First-principles data

the reaction SiBrI* → SiBr* + I* on Si-terminated tetragonal MoSi2(112) by harmonic transition-state theory on optB88-vdW//rev-vdW-DF2 (remark: the same calculation in rev-vdW-DF2 missed its lab check on barriers; the surface itself rearranges) → common logarithm of the rate constant of the back reaction in s⁻¹ per site, at 300 °C and unit coverages 9.5
surface reaction SiCl2N(CH3)2_ads → SiClN(CH3)2_ads + Cl_ads on NiSi(111), Ni/Si termination by harmonic transition-state theory on r2SCAN+rVV10//rev-vdW-DF2 (remark: the same calculation in rev-vdW-DF2 missed its lab check on barriers; the surface itself rearranges) → common logarithm of the rate constant of the back reaction in s⁻¹ per site, at 300 °C and unit coverages -1.2
reaction Cu(vtms)* → Cu* + vtms* on Al-terminated θ-CuAl2(001), vtms: vinyltrimethylsilane, SiC5H12 by harmonic transition-state theory on optB88-vdW//rev-vdW-DF2 (remark: the same calculation in rev-vdW-DF2 missed its lab check on barriers; the surface itself rearranges; the saddle has no imaginary mode on a rigid slab) → common logarithm of the rate constant of the back reaction in s⁻¹ per site, at 300 °C and unit coverages 8.2
NH3* + O* → NH2* + OH* on Mo(110) by harmonic transition-state theory on rev-vdW-DF2 (remark: this method missed its lab check on barriers; the barrier may be too low, as DFT didn't follow the whole path) → common logarithm of the rate constant of the back reaction in s⁻¹ per site, at 300 °C and unit coverages 7.8
scission of surface-bound Ir(CH2CHCH2)2(CH2CHCH) into surface-bound Ir(CH2CHCH2)2 and CH2CHCH on the Al/Ir termination of IrAl(110) by harmonic transition-state theory on rev-vdW-DF2 (remark: this method missed its lab check on barriers; a bond is so stretched that an adsorbate may be little more than its pieces) → common logarithm of the rate constant of the back reaction in s⁻¹ per site, at 300 °C and unit coverages 7.7
the reaction RhO(EtCp)* → Rh(EtCp)* + O* on Rh(211) by harmonic transition-state theory on r2SCAN+rVV10//rev-vdW-DF2 (remark: the same calculation in rev-vdW-DF2 missed its lab check on barriers; the barrier may be far too high, as the path may not begin at the reactant's lowest pose; the slab's lower magnetic state isn't used) → common logarithm of the rate constant of the back reaction in s⁻¹ per site, at 300 °C and unit coverages 7.9
surface reaction SiH3N(C(CH3)(NCH3))(CH3)(ads) → Me-amd(ads) + SiH3(ads) on Ru(10-11), Me-amd: N,N'-dimethylacetamidinate by harmonic transition-state theory on optB88-vdW//rev-vdW-DF2 (remark: the same calculation in rev-vdW-DF2 missed its lab check on barriers; it probably has a faster way to split; only an estimate, as no saddle converged; a reactant or product has no intact minimum) → common logarithm of the rate constant of the back reaction in s⁻¹ per site, at 300 °C and unit coverages -19.1
cleavage of chlorine from surface-bound SiBr2Cl2, with SiBr2Cl and Cl both staying adsorbed, on C54-TiSi2(111) terminated by silicon by harmonic transition-state theory on RPBE//rev-vdW-DF2 → common logarithm of the rate constant of the back reaction in s⁻¹ per site, at 300 °C and unit coverages 1.9, log10 of the reaction probability per incident gas molecule at 300 °C -14.1
surface reaction N(CH3)2(ads) + H2O2(ads) → HN(CH3)2(ads) + OOH(ads) on W(110) by harmonic transition-state theory on optB88-vdW//rev-vdW-DF2 (remark: the same calculation in rev-vdW-DF2 missed its lab check on barriers; only an estimate, as no saddle converged; a reactant or product has no intact minimum) → common logarithm of the rate constant of the back reaction in s⁻¹ per site, at 300 °C and unit coverages 6.0
CH2N* → HCN* + H* on the Si-terminated tetragonal WSi2(112) surface by harmonic transition-state theory on RPBE//rev-vdW-DF2 (remark: the surface itself rearranges; the barrier may be too low, as DFT didn't follow the whole path) → common logarithm of the rate constant of the back reaction in s⁻¹ per site, at 300 °C and unit coverages 3.4
the reaction SiI3OCH3* → SiI2OCH3* + I* on Si-terminated TaSi2(10-12) by harmonic transition-state theory on rev-vdW-DF2 (remark: this method missed its lab check on barriers; the surface itself rearranges) → common logarithm of the rate constant of the back reaction in s⁻¹ per site, at 300 °C and unit coverages -4.4
the reaction Mo((CH3)3CN)* → Mo(CH3C(CH2)(CH3)N)* + H* on Mo/N-terminated β-Mo2N(001) by harmonic transition-state theory on rev-vdW-DF2 (remark: this method missed its lab check on barriers) → common logarithm of the rate constant of the back reaction in s⁻¹ per site, at 300 °C and unit coverages 5.5
surface reaction AlClI3_ads → AlClI2_ads + I_ads on RhAl(110), Al/Rh termination by harmonic transition-state theory on optB88-vdW//rev-vdW-DF2 (remark: the same calculation in rev-vdW-DF2 missed its lab check on barriers; a pose with a barely broken bond is lower; the saddle is mainly another motion than the bond's breaking; further bonds break past the saddle) → common logarithm of the rate constant of the back reaction in s⁻¹ per site, at 300 °C and unit coverages 4.9
loss of one O atom from adsorbed OSiO to the surface, forming SiO* and O*, on Al-terminated Al3Ti(110) by harmonic transition-state theory on r2SCAN+rVV10//rev-vdW-DF2 (remark: the same calculation in rev-vdW-DF2 missed its lab check on barriers) → common logarithm of the rate constant of the back reaction in s⁻¹ per site, at 300 °C and unit coverages 8.7
the reaction AlH2(Me-amd)* → AlH(Me-amd)* + H* on Al/Sc-terminated Al3Sc(111), Me-amd: N,N'-dimethylacetamidinate by harmonic transition-state theory on optB88-vdW//rev-vdW-DF2 (remark: the same calculation in rev-vdW-DF2 missed its lab check on barriers; no saddle, as the path falls straight to the products) → common logarithm of the rate constant of the back reaction in s⁻¹ per site, at 300 °C and unit coverages 4.5, log10 of the reaction probability per incident gas molecule at 300 °C 0.0
the reaction Al(CH3CH(CH2)CH3)2(CH3)* → Al(CH3CH(CH2)CH3)2* + CH3* on Al-terminated Al3Ta(110) by harmonic transition-state theory on RPBE//rev-vdW-DF2 → common logarithm of the rate constant of the back reaction in s⁻¹ per site, at 300 °C and unit coverages 8.0, log10 of the reaction probability per incident gas molecule at 300 °C -11.1
dissociation of adsorbed Ir(CH2CHCH2)3 into adsorbed Ir(CH2CHCH2)2(CH2CHCH) and H on Ir(111) by harmonic transition-state theory on RPBE//rev-vdW-DF2 (remark: the barrier may be too low, as DFT didn't follow the whole path; no saddle, as the path falls straight to the products) → common logarithm of the rate constant of the back reaction in s⁻¹ per site, at 300 °C and unit coverages -8.0, log10 of the reaction probability per incident gas molecule at 300 °C -15.0
CH3CH2CH* → CH3CH2C* + H* step on the Si-terminated PtSi(011) slab (axes b < a < c) by harmonic transition-state theory on optB88-vdW//rev-vdW-DF2 (remark: the same calculation in rev-vdW-DF2 missed its lab check on barriers; the surface itself rearranges) → common logarithm of the rate constant of the back reaction in s⁻¹ per site, at 300 °C and unit coverages 2.4
surface reaction CH3N(C)CH2CH2N(CH)CH3_ads → CH3N(C)CH2CH2N(C)CH3_ads + H_ads on CoAl(110), Al/Co termination by harmonic transition-state theory on optB88-vdW//rev-vdW-DF2 (remark: the same calculation in rev-vdW-DF2 missed its lab check on barriers; no saddle was found on the path) → common logarithm of the rate constant of the back reaction in s⁻¹ per site, at 300 °C and unit coverages 4.2
cleavage of Al(C2H5)2* into Al(C2H5)* and C2H5* on γ-TiAl(110) terminated by Al by harmonic transition-state theory on rev-vdW-DF2 (remark: this method missed its lab check on barriers; no saddle, as the path falls straight to the products; a reactant or product has no intact minimum) → common logarithm of the rate constant of the back reaction in s⁻¹ per site, at 300 °C and unit coverages 11.1